{"compound": "ordered MoTe1.25Se0.5S0.25", "system": "freestanding sheet", "method": "DFT-LDA", "remark": "doubtful", "conduction band minimum below the vacuum level [eV]": 4.02}
{"compound": "CdSnSb2(110)", "space_group": "I-42d, tetragonal", "system": "9.2 Å film", "method": "HSE", "conduction band minimum below the vacuum level [eV]": 4.21}
{"compound": "PbMn2Cl6(11-20)", "space_group": "P-31m, trigonal", "system": "9.7 Å film", "method": "r2SCAN+rVV10", "conduction band minimum below the vacuum level [eV]": 3.70}
{"compound": "AlBP2(100)", "space_group": "Pmn21, orthorhombic", "system": "15.5 Å film", "method": "GGA-PBEsol", "conduction band minimum below the vacuum level [eV]": 3.98}
{"compound": "TlHF2", "space_group": "I4/mcm", "system": "(100) surface, 11.7 Å film", "method": "r²SCAN", "conduction band minimum below the vacuum level [eV]": 2.94}
{"compound": "RbCl2F(010)", "space_group": "Cm, monoclinic", "system": "11.5 Å film", "method": "HISS", "conduction band minimum below the vacuum level [eV]": 2.58}
{"compound": "Ca2AlBiO6", "space_group": "P21/c", "system": "(010) surface, 5.6 Å film", "method": "DFT-LDA", "conduction band minimum below the vacuum level [eV]": 4.36}
{"compound": "Ag2HgGeS2Te2", "space_group": "Fmm2", "system": "(110) surface, 9.0 Å film", "method": "r²SCAN", "remark": "doubtful: the cells may differ in a second way, such as a distortion that only some of them made, so their differences needn't come from the stated change", "conduction band minimum below the vacuum level [eV]": 4.08}
{"compound": "ilmenite-type CaSnO3(10-11)", "system": "4.5 Å film", "method": "HISS+SOC", "conduction band minimum below the vacuum level [eV]": 1.41}
{"compound": "Ag3BrI2(010)", "space_group": "Imm2, orthorhombic", "system": "6.7 Å film", "method": "MVS", "conduction band minimum below the vacuum level [eV]": 3.43}
{"compound": "Cs2NaTiBr6", "system": "(110) slab, about 8 Å thick, with Cl for the outermost Br", "method": "GGA-PBEsol", "conduction band minimum below the vacuum level [eV]": 3.71}
{"compound": "KLuO2(11-20)", "space_group": "P63/mmc, hexagonal", "system": "8.4 Å film", "method": "r2SCAN+D3(BJ)-ATM", "conduction band minimum below the vacuum level [eV]": 0.93}